r2SCAN meta-GGA predicts that C6Zr7 (space group R-3m) (remark: the magnetic order is undecided) has a largest atomic magnetic moment of 0.16 μ_B, a spontaneous magnetization of 0.00 T, a Fermi-level spin polarization magnitude of 0.00 % and an energy by which FM order is favored over the best competing order of -2 meV per magnetic atom.

DD-RSH-CAM with spin-orbit coupling gives Cu3Be2B3Te8 (space group Pc) a computed energy gap of 1.57 eV.

r2SCAN meta-GGA predicts that the Ba4O12Ra3(0 0 1) surface (space group I4/mmm) has an ionization energy (IE) calculated with a semilocal XC functional of 1.25 eV and a semi-local DFT electron affinity (EA) of -0.51 eV.

r²SCAN+rVV10, against HSE06's band edges gives K incorporated on the Ba sublattice in BaHgO2 (space group P6_322) an acceptor transition level of the dopant relative to the valence-band maximum of 0.71 eV and a deepest defect transition level, from the nearer of the VBM and CBM of 0.71 eV.

r2SCAN meta-GGA predicts that the CsNbO6Te(2 1 0) surface (space group P4_122) has an ionization potential (IP) of 5.80 eV.

r2SCAN meta-GGA predicts that BNbW (space group Cmcm) has a computed energy gap of 0.00 eV.

GGA-PBEsol predicts that ordered ScAs0.5P0.5 (space group R-3m) has a K_0 of 99 GPa.

r2SCAN meta-GGA predicts that the AlCaY(4 1 3) surface (space group P6_3/mmc) has a surface formation energy of 0.95 J/m2.

r²SCAN+U+rVV10 gives Br48Cu8MoTl23 (space group P1) a mean atomic volume of 29.9 Å³/atom.

HSE06 hybrid DFT gives Mg7Zn3O10 (space group Cmmm) a HSE06 minimum same-k energy spacing from the lowest conduction band to the next near the conduction band minimum (up to 5 eV) of 2.10 eV.

vdW-DF3-opt2 gives F2GaH2N (space group P2_12_12_1) a ΔE_f of -1.48 eV atom⁻¹.

r2SCAN meta-GGA predicts that Fe2GeSc (space group I4/mmm) has a largest atomic magnetic moment of 2.80 μ_B, a spontaneous magnetization of 0.96 T, a Fermi-level spin polarization magnitude of 78 % and an energy by which FM order is favored over the best competing order of 14 meV per magnetic atom.

r2SCAN meta-GGA predicts that Ga3Mn2 (space group P4/m) has a largest atomic magnetic moment of 3.42 μ_B, a spontaneous magnetization of 0.00 T, a Fermi-level spin polarization magnitude of 0.00 % and an energy by which FM order is favored over the best competing order of -84 meV per magnetic atom.

r²SCAN+U+rVV10 predicts that the (0 1 1) face of copper(II) bisulfate (Cu(HSO4)2) (space group P2_1/c) has an ionization potential (IP) of 8.24 eV.

r2SCAN meta-GGA gives the Ga2N4SnZn(1 1 0) surface (space group Pmn2_1) an ionization potential (IP) of 5.93 eV.

r²SCAN+rVV10 predicts that the (0 0 1) face of aluminium tantalate (AlTaO4) (space group C2/m) has a semi-local DFT electron affinity (EA) of 2.93 eV and an ionization energy (IE) calculated with a semilocal XC functional of 7.56 eV.